near-interface As dangling bond back-bonded to one Al, one Ga and one In in Al2O3/As-terminated In0.5Ga0.5As(001), 1.0 Å into the In0.5Ga0.5As from interface 2, the lower As-terminated (001) face of In0.5Ga0.5As against Al2O3, total charge 0, reaction: As-H + HCl → As-Cl + H2 / r²SCAN (remark: one path at one site in one model; an end point may not be fully relaxed; more than one step, with one saddle converged; the path dips below its end; only H's modes are counted, with one too many at the saddle; not checked against measurements) / ΔE_ZPE‡ (forward, H): -0.009 eV / zero-point energy of the transition state minus that of the reactant state, with deuterium: -0.007 eV / zero-point energy correction to the reverse barrier for hydrogen: -0.007 eV / ZPE(transition state) − ZPE(final state) for deuterium: -0.005 eV / ZPE correction to the reaction energy (H): -0.003 eV / ΔZPE of reaction for D: -0.002 eV
Nb monomer on Cu(110) / RPBE (remark: the same calculation in r2SCAN+rVV10 missed its lab check on barriers; the adatom is metastable, as it's lower once it enters or rearranges the surface; functionals disagree on its spin) / surface migration energy by the hopping mechanism, easiest direction: 0.147 eV / activation energy for adatom hopping in the second easiest direction: 1.651 eV / barrier for replacement of a surface-layer atom by the adatom (exchange process): 0.109 eV
2H-MoS2 [P63/mmc], vacancy of S, net spin 0 μB at charge 0 and 1 μB at charge -1 / r²SCAN (remark: may be a broken-symmetry spin state; such energies were too low in their lab check) / vertical emission energy for radiative capture of an electron by the defect in charge state 0: 0.28 eV / vertical optical transition energy for electron ionization at q = -1: 0.43 eV / vertical PL energy, valence band hole captured by the defect at q = -1: 0.56 eV / E_opt (vertical), hole photoionization to the valence band from charge 0: 0.71 eV
a-ZrO2/a-Al2O3 stack, Al atom (bonded to 4 O at 1.71 to 1.72 Å; 2.2 Å from the defect's centre; 1.5 Å into the amorphous Al2O3 from the interface) at an O vacancy (charge +2; 2.0 Å into the amorphous Al2O3 from the interface) in a stack / r2SCAN ΔSCF on HSE06 geometries (remark: atoms' shifts narrowly missed their lab check; one small model of the interface; includes a wider rearrangement of the stack; the frozen core made Al's shifts 12% off in test molecules) / Al 2p core-level shift relative to the same atom in the defect-free structure: 0.21 eV
Si0.5Ge0.5(100)-(2×1), with one H on each dimer atom, recoil ejection of H from the surface, kick along the outward normal to the H atom, which has 1 H-Si bond to the surface and lies 0.08 Å below the highest atom, 1.22 nm² cell at 0 K, one trajectory after a recoil of 3.707 eV / r2SCAN molecular dynamics / out-of-plane kinetic energy of the hydrogen atom at 2.13 fs: 2.62 eV / out-of-plane kinetic energy of the hydrogen atom at 4.91 fs: 1.23 eV / out-of-plane kinetic energy of the hydrogen atom at 9.06 fs: 0.54 eV / out-of-plane kinetic energy of the hydrogen atom at 14.97 fs: 0.26 eV
dissociation of adsorbed CO2 into adsorbed CO and adsorbed O on the Si-terminated (110) surface of Mo3Si precovered with 3.0 CO per nm², in-plane cell area 1.35 nm² / optB88-vdW//rev-vdW-DF2 (remark: not checked against measurements) / ΔE of reaction with adsorbates at infinite separation: -1.16 eV
clean palladium (111) surface, ordered monolayer of the amine C10H6F17N (R-NH2 → RNH2*, R = 1H,1H,2H,2H-perfluorodecyl), molecules packed at 3.05 per nm², 1 to a cell / rev-vdW-DF2 (remark: this kind of calculation missed its lab check; r2SCAN+rVV10's magnetism here may be an artefact; such tilts were far too large) / chain tilt angle from the surface normal: 46 degrees
a-In-Zn-O (cation ratio In:Zn = 2:1), O atom (of those within 4 Å) whose 1s level changes most at an O vacancy holding one H (charge +1) / HSE06 on r2SCAN geometries (remark: such values missed their lab check; a learned potential made the glass; some sites aren't minima in HSE06; some sites include a lasting rearrangement of the glass) / ¹⁷O NQCC magnitude abs(C_Q), averaged over the 7 sites where it is bonded to 4 In: 2.28 MHz
β-silicon nitride, Tc-for-Si substitution, total magnetic moment 1 μB for q = 0 and 0 μB for q = -1 / r²SCAN (remark: this method missed its lab check) / (0/-) thermodynamic transition level above the valence band edge: 2.62 eV / (0/-) thermodynamic transition level below the conduction band edge: 2.37 eV
monoclinic zirconia, N-for-O substitution paired with a Nb-for-Zr substitution, charge 0, on the O site with 4 Zr at 2.15 to 2.27 Å, atom: O with 1 Nb at 1.97 Å and 2 Zr at 2.14 to 2.21 Å, 2.0 Å from the defect / r2SCAN ΔSCF (remark: such values missed their lab check) / O 1s binding energy shift with respect to the corresponding site in the pristine bulk: 0.20 eV / O 1s BE shift referenced to the mean over O sites in the pristine host: -0.02 eV / initial-state component of the oxygen 1s XPS chemical shift, referenced to the same crystallographic site in the defect-free host: 0.38 eV / final-state contribution to the O 1s core-level shift relative to the same site in the perfect crystal: -0.18 eV
amorphous Si2N2O with NH2, OH and NH surface densities of 1.7, 3.4 and 3.4 nm⁻², respectively, etch step (*N)(*O)2Si(NH2) + HCl(g) → (*N)(*O)SiCl(NH2) + *OH (HCl breaking the Si-O back bond), Si site with initial bond lengths Si-O 1.63, 1.64 Å and Si-N 1.71, 1.72 Å, breaking the 1.63 Å bond, 1.18 nm² cell / r2SCAN+rVV10 (remark: one patch of a glass that a learned potential made; one site of one small amorphous model; the saddle covers only a later part of the step; the surface is metastable, as it has a lower form; so low a frequency is only rough) / lower limit for the imaginary reaction-coordinate frequency of the activated complex: 59 cm-1
a-InGaZnO (In:Ga:Zn = 3:2:1), O atom (bonded to 1 In, 1 Ga and 1 Zn; 3.07 Å from the defect) at an O vacancy holding one H (charge +1; as H on metal; the missing O was bonded to 1 Ga and 3 Zn; nearest metals Ga at 1.8 Å, Zn at 2.1 Å, Zn at 2.4 Å, Zn at 2.5 Å and In at 3.2 Å) / LAK on r2SCAN geometries (remark: such values missed their lab check; a learned potential made the glass) / nuclear quadrupole coupling constant C_Q of ¹⁷O: 3.32 MHz
gaseous TaO(OH), name: hydroxooxotantalum / PBE0-D3(BJ)//ωB97X-D3(BJ) (remark: not checked against measurements; lacks much of the ion's spin-orbit lowering) / adiabatic electron affinity: 1.13 eV
added carbon atom in amorphous W36Si14N50, averaged over structural models, ZPE neglected / RPBE on rescaled r2SCAN geometries (remark: not checked against measurements; a cell of the glass isn't fully settled; the settled glass's own saddles weren't calculated, which makes the barrier unsure; a most stable site has a host atom moved to another place, and a lower one may have been missed; the glass itself settled at a site, which makes this unsure; the glass itself settled at a saddle, which makes this unsure; leaves out a cell with no converged saddle; for H in metallic glasses such barriers are mostly above the measured ones; a learned potential made the glass) / activation energy of the diffusion coefficient: 3.20 eV
HF-mediated Si–Ge bond scission in the SiGe model cluster SiH(GeH3)F-GeH3 in water, associative pathway, 3 additional explicit waters, etchant concentration 1 mol/L / B3LYP-D4/C-PCM (remark: this method missed its lab check; ωB97M-V's barriers for Ge and SiGe are far above those from measured etch rates) / free energy difference at 25 °C between the two points that fix the ωB97M-V barrier (upper minus lower): 93.4 kJ/mol
c-indium oxide, C-for-O substitution paired with a Ga-for-In substitution, charge +3, spin 1/2, on the In site with 6 O at a mean 2.19 Å, about C1 symmetry, nucleus: In with 5 O at 2.08 to 2.19 Å, 4.11 Å from the atom with the most spin / PBEsol on HSE06 geometries (remark: probably depends on the cell's size) / quadrupolar coupling constant CQ of ¹¹⁵In: -177 MHz / site spin magnetisation (Voronoi-cell integration): 0.040 electrons
glassy Sc2O3, one Ne atom, at one cell's bottleneck, in a ring of 4 Sc and 4 O atoms, centred 1.92 Å from the nearest atom of the undisturbed glass, closest contact Ne to O 2.16 Å / PBE0-D3(BJ) on r2SCAN+rVV10 geometries (remark: not checked against measurements; a learned potential made the glass) / activation energy for permeation, from the gas phase to the top of the easiest path through the glass: 2.32 eV / diffusion barrier (highest point on the lowest-barrier path through the glass, relative to the lowest-energy site): 1.33 eV
a-Ga-Zn-O (cation ratio Ga:Zn = 5:1), Ga atom (bonded to 4 O; 3.12 Å from the defect) (the higher in coupling of 2 such) at an O vacancy holding one H (charge -1; as H on metal; the missing O was bonded to 2 Ga and 1 Zn; nearest metals Ga at 1.6 Å, Ga at 1.6 Å, Zn at 2.3 Å, Ga at 2.9 Å and Ga at 3.1 Å) / LAK on r2SCAN geometries (remark: such values missed their lab check; a learned potential made the glass; metals trap two of the electrons) / ⁷¹Ga NMR quadrupolar coupling parameter C_Q: 14.6 MHz
transition state 2 in the cleavage of the Si-Si bond of SiH(SiH3)2-SiH3, a cluster model of Si, by H2O in aqueous solution, 6 further explicit waters, in pure water, associative path; at this point: Si-Si breaks and H transfer / B3LYP-D4/C-PCM / silicon–silicon separation along the bond to the leaving group: 3.130 angstrom / imaginary frequency magnitude: 73 cm-1
dissociation of adsorbed SiH3Cl into adsorbed SiH3 and Cl on F-covered, Si-terminated tetragonal MoSi2(112) (16.9 F nm⁻²), in-plane cell area 1.24 nm² / harmonic transition-state theory on RPBE//rev-vdW-DF2 (remark: the layer has a lower arrangement that the search missed; the surface itself rearranges; may include a further rebuilding of the surface) / log10 of the reactive sticking probability at 300 °C, assuming no blocking by the layer: -38.6
gallium arsenide, W-for-Ga substitution, neutral charge state, 1 unpaired electron, defect concentration 1 × 10²⁰ cm⁻³ / HSE06 (partly with r2SCAN force constants) + T-matrix and Boltzmann transport (remark: the same calculation in r2SCAN missed its lab check; leaves out scattering by the defect's spin or reorientation; from a small supercell, whose images affect the defect strongly; the force constants are rough) / κ_lat at room temperature with the defects modeled as pure mass disorder: 28.5 W m-1 K-1 / κL (300 K, defect IFC perturbation only): 33.0 W m-1 K-1
rock-salt titanium carbide [Fm-3m, #225], Y-for-Ti substitution / GGA-PBEsol (remark: not checked against measurements) / V_rel: 10.2 Å^3 / biaxial strain coefficient of the formation energy, (001) plane, tensile strain positive: -266 meV/% / strain derivative of the defect formation energy under uniaxial tension along [100]: -109 meV/%
mixed Cl/F-terminated Si(100)-(2×1) made by exchanging 6.8 Cl per nm² for F on dimers fully capped with one Cl per dimer atom, one impact of a neutral 25 eV Ar atom, θ = 0°, impact point 0.1 Å from the uppermost Si atom, impact parameter 0.59 Å to an F at +1.5 Å and 0.10 Å to an Si at 0 Å relative to the top, Ts = 0 K, depth positive below the highest host atom, negative above / r2SCAN molecular dynamics (remark: one trajectory, not a mean) / projectile depth after 63.8 fs: -1.10 angstrom / projectile depth after 104.9 fs: -0.97 angstrom / projectile depth after 146.2 fs: -1.37 angstrom / projectile depth after 215.2 fs: -2.61 angstrom / projectile depth after 248.2 fs: -3.25 angstrom
tungsten [Im-3m, #229], ordered In-for-W substitution (1 per 16 W sites), uncharged W15In ordered cell, symmetry Pm-3m, pulled along [100] under uniaxial stress / r²SCAN / lateral strain normal to both the tensile axis and [010] at 15% elongation: -4.8 % / lateral strain normal to both the tensile axis and [010] at 17.5% elongation: -5.7 % / lateral strain normal to both the tensile axis and [010] at 18.1% elongation: -5.9 % / lateral strain normal to both the tensile axis and [010] at 18.8% elongation: -6.2 % / lateral strain normal to both the tensile axis and [010] at 19.4% elongation: -6.5 % / lateral strain normal to both the tensile axis and [010] at 20% elongation: -6.8 %